Calculated properties

LAK ΔSCF on r2SCAN geometries predicts that an O atom (neighbours Ga at 1.86 Å (which has 5 O), In at 2.01 Å (5 O), In at 2.21 Å (5 O)) in amorphous InGaO_x (In/Ga = 1/2) (defect-free, melt-quenched sample 2) (remark: not checked against measurements; a learned potential made the glass) has a ΔBE(O 1s) relative to the O mean in the defect-free film of -0.32 eV.

r2SCAN with spin–orbit coupling gives ZrCuSi2 (P4/nmm) (r2SCAN structure) a v_F (Fermi-surface average) of 5.81 ×10⁵ m/s.

DFT-HSE06 gives Ag in an interstitial position (Ag(i)) in rutile TiO2 (each chemical potential set to the energy per atom of the pure element) (remark: a lower state may be missing; not checked against measurements) a formation energy for E_F in the middle of the band gap of 3.14 eV, a stable charge state q at midgap E_F of 1 e, an E_f(q = +3, E_F = E_VBM) of -1.32 eV and an E_f(q = +1, E_F = E_VBM) of 1.44 eV.

PBE0-D3(BJ)//ωB97X-D3(BJ) predicts that the gas-phase ion-pair dissociation e⁻ + CFClBr2 → CClBr2⁺ + F⁻ + e⁻ (remark: not checked against measurements) has a 0 K thermochemical threshold energy of 8.97 eV.

DFT-HSE06 predicts that a substitutional Al atom neighboring Ni in an interstitial position (Al(Si)–Ni(i)) in Si-I (charge 0, spin 1/2, about Cs symmetry, nucleus: Si with 4 Si at 2.34 to 2.36 Å, 4.51 Å from the atom with the most spin, mean of 2 alike) (remark: the isotropic part lacks core polarization) has a ²⁹Si HFC A_xx (principal value of smallest magnitude) of -13.2 MHz, a ²⁹Si A-tensor principal component of second-largest magnitude of -13.6 MHz and a largest-magnitude principal component of A(²⁹Si) of -22.5 MHz.

LAK on r2SCAN geometries predicts that an O atom (bonded to 2 Ga and 2 Zn at 1.81 to 2.44 Å) in amorphous mixed oxide of indium, gallium and zinc in the atomic proportions 1:1:2 (defect-free, melt-quenched sample 2) (remark: such values missed their lab check; a learned potential made the glass) has a NQCC C_Q for ¹⁷O of -2.67 MHz.

harmonic transition-state theory on RPBE//rev-vdW-DF2 gives the reaction AlF* + H* → Al* + HF* on Ir(111) (remark: a lower minimum lies just before the saddle; no saddle was found on the path) a log10 k_fwd (s⁻¹ per site, unit coverages) at 200 °C of -11.5, a log10 k_fwd (s⁻¹ per site, unit coverages) at 300 °C of -6.8 and a log10 k_fwd (s⁻¹ per site, unit coverages) at 400 °C of -3.6.

rev-vdW-DF2 gives O substituting for S in free-standing monolayer 2H-MoS2 a most stable charge state for E_F at midgap of 0.00 e.